First-principles data

In5N3As2 in I4/mmm, at 12 GPa by HSE => theoretical bandgap 0.00 eV
SnCr3O8 in P2, no. 3 by LDA => near-Fermi-level density of states (DOS, window half-width ≈ 0.4 eV) 0.444 states/eV per atom, degree of spin polarisation around EF 96.83 %, maximum site-projected spin moment 2.091 μ_B
Al2Co3Si in P-3m1, no. 164 by MS1 => near-Fermi-level density of states (DOS, window half-width ≈ 0.2 eV) 0.326 states/eV per atom, degree of spin polarisation around EF 55.34 %, maximum site-projected spin moment 0.659 μ_B
PbSi7C3Ge5 in R3m, no. 160, at 8 GPa by PET-MAD-S 1.6 (machine-learned potential) => average volume per atom 16.8 Å³ per atom
Au5CdP in P4/mmm, no. 123 by GGA-PBEsol => formation energy from the elements 0.01 eV/atom
CuTa9 in Cmmm, no. 65 by AM05 => near-Fermi-level density of states (DOS, window half-width ≈ 0.2 eV) 1.241 states/eV per atom
Hg5CrNi2O8 in P4/mmm by r²SCAN => average volume per atom 13.1 Å³ per atom
GaZn4Cu5 in P4/mmm, no. 123 by GGA-PBEsol (remark: without LO-TO splitting) => maximum zone-center phonon frequency (no LO-TO splitting) 209 cm^-1
SnSSe in P63mc, no. 186, +2% biaxial strain in the (0001) plane by PET-OMat-S+D3(BJ) (machine-learned potential) => energy relative to the unstrained structure 7.759 meV per atom, direction-averaged in-plane stress σip (positive for tension) 2.460 GPa
Ta5Nb3N8 in Amm2 by GGA-PBEsol => bulk modulus B0 356 GPa
TiTl2BeTe4 in Fmm2, no. 42 by HSE => theoretical minimum vertical band gap 0.770 eV
Sn2Pb3MgSe6 in P3m1, no. 156 by PET-OMat-S (machine-learned potential) => average volume per atom 27.7 Å³ per atom